Computed values

AbC CbA-stacked bilayer ZrSe2 with antiparallel layer orientation (under a vertical pressure of 1 GPa, sites lettered from the bottom, anions in capitals) was studied in HSE06-D3(BJ) on r2SCAN+rVV10 geometries (remark: not checked against measurements; sensitive to the layer spacing, which this method didn't relax), where its energy (enthalpy) measured from the AbC AcB registry equals 152.58 meV per unit cell.
Al(C2H5)2 adsorbed on Al/Co-terminated CoAl(110) was studied in RPBE//rev-vdW-DF2 (remark: the same calculation in rev-vdW-DF2 missed its lab check), where its formation energy (reference species: Al(s), CH4(g), H2(g)) equals 2.51 eV.